crystal  case  functional  remark  result
the reaction Rh(cod)* → Rh(cyclo[CH2CH2CHCHCH2CHCHCH])* + H* on Rh(100)  cod: 1,5-cyclooctadiene  RPBE//rev-vdW-DF2  -  activation barrier from the adsorbed reactant 1.28 eV
the reaction Co(CO)4* → Co(CO)3* + CO* on Si-terminated CoSi2(111) precovered with 8.1 Cl per nm²  1.12 nm² cell  optB88-vdW//rev-vdW-DF2  the same calculation in rev-vdW-DF2 missed its lab check on clean surfaces' barriers; the surface itself rearranges  activation barrier from the adsorbed reactant 1.13 eV; energy of the transition state relative to the gas-phase reactant 0.64 eV
HI* dissociation to H* and I* on the Si-terminated Mo$_5$Si$_3$(110) surface  -  optB88-vdW//rev-vdW-DF2  the same calculation in rev-vdW-DF2 missed its lab check  activation barrier from the adsorbed reactant 0.08 eV; energy of the transition state relative to the gas-phase reactant -0.40 eV
reaction Al(Cp)* → Al* + (Cp)* on Al-terminated Ni2Al3(10-11)  -  rev-vdW-DF2  this method missed its lab check  activation barrier from the adsorbed reactant 0.24 eV; energy of the transition state relative to the gas-phase reactant -1.45 eV
the reaction SiH3N(CH3)2* → SiH2N(CH3)2* + H* on Co/Si-terminated CoSi(100) precovered with 4.3 PF3 per nm²  1.17 nm² cell  r2SCAN+rVV10//rev-vdW-DF2  the same calculation in rev-vdW-DF2 missed its lab check on clean surfaces' barriers; an adsorbed state may be short-lived; the slab's lower magnetic state isn't used  activation barrier from the adsorbed reactant 0.08 eV
reaction MoH2Cp2* → MoHCp2* + H* on Mo/Si-terminated tetragonal MoSi2(110)  -  r2SCAN+rVV10//rev-vdW-DF2  the same calculation in rev-vdW-DF2 missed its lab check  activation barrier from the adsorbed reactant 0.37 eV; energy of the transition state relative to the gas-phase reactant -2.47 eV
reaction Al(N(CH3)2)(dmap)* → Al(dmap)* + N(CH3)2* on Al-terminated NiAl(100)  dmap: 1-dimethylamino-2-propoxide  RPBE//rev-vdW-DF2  -  activation barrier from the adsorbed reactant 0.59 eV
HCOOH* → CHOH* + O* step on the (0001) facet of Ru precovered with 2.9 TMM per nm²  1.02 nm² cell, tmm: trimethylenemethane  r2SCAN+rVV10//rev-vdW-DF2  the same calculation in rev-vdW-DF2 missed its lab check on clean surfaces' barriers; the barrier may be too high, as the path starts above the reactants' lowest state  activation barrier from the adsorbed reactant 1.28 eV; energy of the transition state relative to the gas-phase reactant 0.42 eV; energy of the transition state less that on the clean surface, both relative to the gas 0.88 eV
cleavage of CNH* into NH* and C* on Al/Cu-terminated θ-CuAl$_2$(101)  -  optB88-vdW//rev-vdW-DF2  the same calculation in rev-vdW-DF2 missed its lab check  activation barrier from the adsorbed reactant 0.91 eV
Ir(acac)(CO)$_2$(ads) → Ir(acac)(CO)(ads) + CO(ads) on Ir(100)  acac: acetylacetonate  r2SCAN+rVV10//rev-vdW-DF2  the same calculation in rev-vdW-DF2 missed its lab check; the barrier may be too low, as DFT didn't follow the whole path; it probably has a faster way to split  activation barrier from the adsorbed reactant 0.09 eV; energy of the transition state relative to the gas-phase reactant -4.01 eV
the reaction Mo(cyclo[CCHCHCHCHCH])* → Mo* + cyclo[CCHCHCHCHCH]* on Mo(321) precovered with 7.2 C per nm²  1.11 nm² cell  rev-vdW-DF2  this method missed its lab check on clean surfaces' barriers; the surface itself rearranges; the layer rearranges into a higher form than its reference, and a lower one may exist; the barrier may be far too high, as the path may not begin at the reactant's lowest pose  activation barrier from the adsorbed reactant 1.80 eV
the reaction AlH(CH3)2* → Al(CH3)2* + H* on Al-terminated Al3Ti(110) precovered with 3.6 CH3CH(CH3)O per nm²  1.4 nm² cell  optB88-vdW//rev-vdW-DF2  the same calculation in rev-vdW-DF2 missed its lab check on clean surfaces' barriers; the layer rearranges into a higher form than its reference, and a lower one may exist; an adsorbed state may be short-lived; the barrier may be too low, as DFT didn't follow the whole path  activation barrier from the adsorbed reactant 0.92 eV; reverse activation barrier from the separately adsorbed products 1.53 eV
reaction Al(CH3)2Cl* → Al(CH3)Cl* + CH3* on Al/Sc-terminated Al3Sc(111) precovered with 2.5 Me-amd per nm²  2.03 nm² cell, Me-amd: N,N'-dimethylacetamidinate  rev-vdW-DF2  this method missed its lab check on clean surfaces' barriers; the layer rearranges into a higher form than its reference, and a lower one may exist  activation barrier from the adsorbed reactant 0.71 eV; energy of the transition state relative to the gas-phase reactant -0.49 eV
dissociation of adsorbed CH$_3$CH to adsorbed CH$_3$ and CH on Sc/Si-terminated ScSi(010) (c < a < b setting)  -  optB88-vdW//rev-vdW-DF2  the same calculation in rev-vdW-DF2 missed its lab check  activation barrier from the adsorbed reactant 0.91 eV
the reaction CH2* → CH* + H* on Si-terminated IrSi(011) (axes b < a < c) precovered with 7.6 Si per nm²  1.57 nm² cell  optB88-vdW//rev-vdW-DF2  the same calculation in rev-vdW-DF2 missed its lab check on clean surfaces' barriers  activation barrier from the adsorbed reactant 1.35 eV; reverse activation barrier from the separately adsorbed products 1.78 eV; energy of the transition state less that on the clean surface, both relative to the gas -0.99 eV
reaction Cu(acac)2* → Cu(CH3C(O)CHC(CH2)O)(acac)* + H* on Al/Cu-terminated η2-CuAl(001) (axes b < c < a)  acac: acetylacetonate  r2SCAN+rVV10//rev-vdW-DF2  the same calculation in rev-vdW-DF2 missed its lab check; it probably has a faster way to split  activation barrier from the adsorbed reactant 0.86 eV; energy of the transition state relative to the gas-phase reactant -3.71 eV
Si$_3$H$_8$* → SiH$_3$SiH$_2$SiH$_2$* + H* on Ru/Si-terminated CsCl-type RuSi(110) with 12.3 F/nm² preadsorbed  slab cell with a surface area of 0.97 nm²  optB88-vdW//rev-vdW-DF2  the same calculation in rev-vdW-DF2 missed its lab check on clean surfaces' barriers; the surface itself rearranges; the layer rearranges into a lower form than its reference; an adsorbed state may be short-lived; it may split as it lands; the layer has a lower arrangement that the search missed; counts from the reactant's rearranged layer; may include a further rebuilding of the surface  activation barrier from the adsorbed reactant 0.42 eV
the reaction SiI3N(C(CH3)(NCH3))(CH3)* → Me-amd* + SiI3* on Ni/Si-terminated NiSi(010) (axes b < a < c)  Me-amd: N,N'-dimethylacetamidinate  optB88-vdW//rev-vdW-DF2  the same calculation in rev-vdW-DF2 missed its lab check; a lower, chelated state may have been missed; the path may rise further; only an estimate, as no saddle converged; further bonds break past the saddle  activation barrier from the adsorbed reactant 0.40 eV
SiICH3(ads) → SiCH3(ads) + I(ads) on C54-TiSi2(131) (Si/Ti termination, a < b < c)  -  rev-vdW-DF2  this method missed its lab check  activation barrier from the adsorbed reactant 0.06 eV
reaction RhF6* → RhF5* + F* on Si-terminated MnP-type RhSi(011) (axes b < a < c) precovered with 10.1 F per nm²  slab cell with a surface area of 1.58 nm²  RPBE//rev-vdW-DF2  the surface itself rearranges; it may split as it lands; the layer has a lower arrangement that the search missed; the saddle has no imaginary mode on a rigid slab; a structure isn't fully relaxed; the layer rearranges into a higher form than its reference, and a lower one may exist; may include a further rebuilding of the surface  activation barrier from the adsorbed reactant 0.32 eV
the reaction Al(Me-amd)(CH3)* → Al(Me-amd)* + CH3* on Al/Ru-terminated RuAl(110)  Me-amd: N,N'-dimethylacetamidinate  RPBE//rev-vdW-DF2  the top lies below the separated reactants or products  activation barrier from the adsorbed reactant -0.21 eV
reaction Ta(N(CH3)2)4(NH3)* → Ta(HN(CH3)2)(N(CH3)2)3(NH2)* on N-terminated ε-TaN(10-11)  -  r2SCAN+rVV10//rev-vdW-DF2  the same calculation in rev-vdW-DF2 missed its lab check; a reactant or product has no intact minimum; further bonds break past the saddle  activation barrier from the adsorbed reactant 0.76 eV